Computed values

Crystal & Symmetry & Functional & Remark & Result & experimental value \\
\hline
HfGeO₄ & Pc, #7 & PBE & - & modulus of rigidity (Hill average) 88.92 GPa; E_Hill 232.2 GPa; largest normal-mode wavenumber at the simulation cell's Brillouin-zone center 753.7 cm^-1; ν_H 0.306; polycrystalline longitudinal sound velocity 6.247 km/s; S-wave velocity of the polycrystalline material 3.303 km/s & - \\
TiNi₄As₂ & P4₂/mnm, #136 & PET-OMat-S (machine-learned potential) & - & modulus of rigidity (Hill average) 53.04 GPa; E_Hill 143.9 GPa; elastic stiffness coefficient c11 204.8 GPa; elastic stiffness coefficient c12 143.6 GPa; elastic stiffness coefficient c13 140.2 GPa; elastic stiffness coefficient c33 250.8 GPa & - \\
alpha-LiAlO2 & R-3m & MACE-MPA-0 (machine-learned potential) & - & modulus of rigidity (Hill average) 105.6 GPa; E_Hill 259.2 GPa; elastic stiffness coefficient c11 417.2 GPa; elastic stiffness coefficient c12 108.3 GPa; elastic stiffness coefficient c13 36.32 GPa; elastic stiffness coefficient c33 276.8 GPa & - \\
Hf8AlGa3 & P422 & SevenNet-l3i5 (machine-learned potential) & - & modulus of rigidity (Hill average) 38.69 GPa; E_Hill 104.9 GPa; largest normal-mode wavenumber at the simulation cell's Brillouin-zone center 303.9 cm^-1; alloy formation enthalpy from the I4/mcm parent compounds Hf₂Ga and Hf₂Al -6.934 meV/atom; ν_H 0.355; polycrystalline longitudinal sound velocity 3.866 km/s & - \\
Hf2Zr3TiC2N4 & Amm2 & PET-OMat-S (machine-learned potential) & - & modulus of rigidity (Hill average) 154.3 GPa; E_Hill 380.5 GPa; largest normal-mode wavenumber at the simulation cell's Brillouin-zone center 600.7 cm^-1; alloy formation enthalpy from the I4mm parent compounds HfZr₂CN₂ and HfTi₂CN₂ 29.82 meV/atom & - \\
In₂Ga₂AlAs₅ & Imm2, #44 & PBEsol & - & modulus of rigidity (Hill average) 34.29 GPa; E_Hill 87.23 GPa & - \\
Ag₂InGaTe₄ & I4̄, #82 & r2SCAN & - & modulus of rigidity (Hill average) 15.63 GPa; E_Hill 41.87 GPa; ν_H 0.340; polycrystalline longitudinal sound velocity 3.319 km/s; S-wave velocity of the polycrystalline material 1.635 km/s; Θ_D (elastic) 171.6 K & - \\
BaSrZr₂O₆ & Amm2, #38 & rigid-ion Morse (force field) & doubtful & modulus of rigidity (Hill average) 96.73 GPa; E_Hill 241.5 GPa; largest normal-mode wavenumber at the simulation cell's Brillouin-zone center 896.0 cm^-1; ν_H 0.248; polycrystalline longitudinal sound velocity 7.096 km/s; S-wave velocity of the polycrystalline material 4.106 km/s & - \\
Sn₃SiGe₄ & P4̄3m, #215 & r2SCAN & - & modulus of rigidity (Hill average) 40.87 GPa; E_Hill 99.92 GPa; alloy formation enthalpy from the F4̄3m parent compounds SiGe and SnGe 33.01 meV/atom; ν_H 0.223; Vickers hardness H_V from an empirical formula 6.171 GPa; polycrystalline longitudinal sound velocity 4.672 km/s & - \\
HgZn₂Te₃ & P3m1, #156 & PBEsol & - & modulus of rigidity (Hill average) 19.44 GPa; E_Hill 51.21 GPa; elastic stiffness coefficient c11 75.49 GPa; elastic stiffness coefficient c12 32.54 GPa; elastic stiffness coefficient c13 29.92 GPa & - \\
Zn2SeTe & P2 & MACE-MPA-0 (machine-learned potential) & - & modulus of rigidity (Hill average) 26.63 GPa; E_Hill 69.34 GPa; ν_H 0.302; polycrystalline longitudinal sound velocity 4.010 km/s; S-wave velocity of the polycrystalline material 2.136 km/s; Θ_D (elastic) 246.4 K & - \\
In₄Sb₃P & P4̄3m, #215 & LDA & doubtful & modulus of rigidity (Hill average) 20.14 GPa; E_Hill 53.38 GPa; largest normal-mode wavenumber at the simulation cell's Brillouin-zone center 279.1 cm^-1; ν_H 0.326; Vickers hardness H_V from an empirical formula 3.040 GPa; polycrystalline longitudinal sound velocity 3.705 km/s & - \\
W3MoB8 & P3m1 & PET-MAD-S 1.6 (machine-learned potential) & - & modulus of rigidity (Hill average) 188.8 GPa; E_Hill 457.6 GPa; elastic stiffness coefficient c11 484.4 GPa; elastic stiffness coefficient c12 126.0 GPa; elastic stiffness coefficient c13 153.2 GPa; elastic stiffness coefficient c33 562.5 GPa & - \\
AgPtNi₂Cd₃Sn₃ & Pm, #6 & MACE-MPA-0 (machine-learned potential) & - & modulus of rigidity (Hill average) 25.18 GPa; E_Hill 68.03 GPa; largest normal-mode wavenumber at the simulation cell's Brillouin-zone center 181.9 cm^-1; alloy formation enthalpy from the Pm parent compounds Pt₂Ni₂Cd₃Sn₃ and Ag₂Ni₂Cd₃Sn₃ 5.338 meV/atom; ν_H 0.351; polycrystalline longitudinal sound velocity 3.442 km/s & - \\
W₂Mo₂Se₆TeS & P3m1, #156 & PET-OMAD-S+D3(BJ) (machine-learned potential) & - & modulus of rigidity (Hill average) 46.95 GPa; E_Hill 116.1 GPa; elastic stiffness coefficient c11 200.3 GPa; elastic stiffness coefficient c12 55.79 GPa; elastic stiffness coefficient c13 25.91 GPa; elastic stiffness coefficient c33 97.19 GPa & - \\
SiGe₃ & P4̄m2, #115 & GFN1-xTB (tight binding) & - & modulus of rigidity (Hill average) 36.19 GPa; E_Hill 93.09 GPa; mixing enthalpy (reference states: Si and Ge, both in space group Fd3̄m) -34.94 meV/atom; ν_H 0.286; polycrystalline longitudinal sound velocity 5.297 km/s; S-wave velocity of the polycrystalline material 2.900 km/s & - \\
FeCo₂Pt & C2/m, #12 & PET-OMat-S (machine-learned potential) & - & modulus of rigidity (Hill average) 118.4 GPa; E_Hill 269.3 GPa & - \\
Ti5Ni3Si8 & Pm & MACE-MPA-0 (machine-learned potential) & - & modulus of rigidity (Hill average) 59.99 GPa; E_Hill 157.1 GPa; largest normal-mode wavenumber at the simulation cell's Brillouin-zone center 394.2 cm^-1 & - \\
LaFeO₃ & Pm3̄m, #221 & r2SCAN & doubtful & modulus of rigidity (Hill average) 83.93 GPa; E_Hill 212.3 GPa; elastic stiffness coefficient c11 259.7 GPa; elastic stiffness coefficient c12 96.09 GPa; elastic stiffness coefficient c44 85.36 GPa; ν_H 0.265 & LaFeO3 (Pnma): Young's modulus = 213 GPa (ceramic) \\
CoIrNi2Si8 & R-3m & GFN1-xTB (tight binding) & - & modulus of rigidity (Hill average) 16.20 GPa; E_Hill 46.50 GPa; elastic stiffness coefficient c11 156.2 GPa; elastic stiffness coefficient c12 112.0 GPa; elastic stiffness coefficient c13 97.56 GPa; elastic stiffness coefficient c33 155.8 GPa & - \\
K₂PbP₃ & R3̄m, #166 & PET-OMat-S (machine-learned potential) & - & modulus of rigidity (Hill average) 20.19 GPa; E_Hill 51.48 GPa; largest normal-mode wavenumber at the simulation cell's Brillouin-zone center 173.5 cm^-1; ν_H 0.275; polycrystalline longitudinal sound velocity 3.899 km/s; S-wave velocity of the polycrystalline material 2.172 km/s & - \\
MgZnGe₂O₆ & R3, #146 & rigid-ion Morse (force field) & - & modulus of rigidity (Hill average) 89.71 GPa; E_Hill 232.4 GPa; elastic stiffness coefficient c11 383.4 GPa; elastic stiffness coefficient c12 147.9 GPa; elastic stiffness coefficient c13 88.82 GPa; elastic stiffness coefficient c33 309.1 GPa & - \\
Ga₂TeSe & P3m1, #156 & MACE-MPA-0+D3(BJ) (machine-learned potential) & - & modulus of rigidity (Hill average) 18.56 GPa; E_Hill 46.27 GPa; elastic stiffness coefficient c11 70.75 GPa; elastic stiffness coefficient c12 21.82 GPa; elastic stiffness coefficient c13 14.43 GPa; elastic stiffness coefficient c33 41.82 GPa & - \\
LiLa₅Si₄ & Amm2, #38 & MACE-MPA-0 (machine-learned potential) & - & modulus of rigidity (Hill average) 25.81 GPa; E_Hill 66.44 GPa; largest normal-mode wavenumber at the simulation cell's Brillouin-zone center 328.5 cm^-1 & - \\
In₄GaP₃Sb₂ & R3m, #160 & PET-MAD-S 1.6 (machine-learned potential) & - & modulus of rigidity (Hill average) 25.43 GPa; E_Hill 65.91 GPa; elastic stiffness coefficient c11 86.64 GPa; elastic stiffness coefficient c12 35.39 GPa; elastic stiffness coefficient c13 33.31 GPa; elastic stiffness coefficient c33 109.9 GPa & - \\
FeCo₂Pd₂ & C2/m, #12 & PET-OMat-S (machine-learned potential) & - & modulus of rigidity (Hill average) 56.89 GPa; E_Hill 152.9 GPa; ν_H 0.344; polycrystalline longitudinal sound velocity 4.933 km/s; S-wave velocity of the polycrystalline material 2.405 km/s; Θ_D (elastic) 341.6 K & - \\
Mg₂Zn₃Cd₃O₈ & Pm, #6 & MACE-MPA-0+D3(BJ) (machine-learned potential) & - & modulus of rigidity (Hill average) 28.77 GPa; E_Hill 79.45 GPa; largest normal-mode wavenumber at the simulation cell's Brillouin-zone center 551.6 cm^-1; alloy formation enthalpy from the Pm parent compounds MgZn₃O₄ and MgCd₃O₄ 14.07 meV/atom; ν_H 0.381; polycrystalline longitudinal sound velocity 5.253 km/s & - \\
Mo₃Se₅Te & Cm, #8 & PET-OMAD-S+D3(BJ) (machine-learned potential) & - & modulus of rigidity (Hill average) 43.04 GPa; E_Hill 107.9 GPa; ν_H 0.254 & - \\
Sn3Si5 & P-43m & PBE & - & modulus of rigidity (Hill average) 41.29 GPa; E_Hill 101.3 GPa; largest normal-mode wavenumber at the simulation cell's Brillouin-zone center 410.9 cm^-1; mixing enthalpy (reference states: Si and Sn, both in space group Fd3̄m) 147.5 meV/atom; ν_H 0.226; Vickers hardness H_V from an empirical formula 6.235 GPa & - \\
HfTi2VO8 & Cm & SevenNet-0 (machine-learned potential) & - & modulus of rigidity (Hill average) 48.20 GPa; E_Hill 131.1 GPa; largest normal-mode wavenumber at the simulation cell's Brillouin-zone center 812.3 cm^-1; alloy formation enthalpy from the Cm parent compounds Ti₃VO₈ and Hf₃VO₈ 6.617 meV/atom; ν_H 0.359; polycrystalline longitudinal sound velocity 6.720 km/s & - \\
In₃GaAs₂Sb₂ & Fmm2, #42 & PBE & - & modulus of rigidity (Hill average) 23.75 GPa; E_Hill 60.36 GPa; largest normal-mode wavenumber at the simulation cell's Brillouin-zone center 208.9 cm^-1; alloy formation enthalpy from the P4̄m2 parent compounds In₂AsSb and Ga₂AsSb 6.364 meV/atom; ν_H 0.271; Vickers hardness H_V from an empirical formula 3.587 GPa & - \\
Ge₂SiN₄ & Cc, #9 & SevenNet-0 (machine-learned potential) & - & modulus of rigidity (Hill average) 105.3 GPa; E_Hill 269.6 GPa & - \\